SnIn₂ZnO₆ (R3, rhombohedral), uniaxial strain ε = +1.2% along [0001] by r²SCAN -> wavenumber of the lowest-lying optical phonon at the Brillouin zone centre (negative if imaginary) 108.8 cm⁻¹, one-third of the trace of the high-frequency dielectric tensor 4.369, direction-averaged n(0) 2.090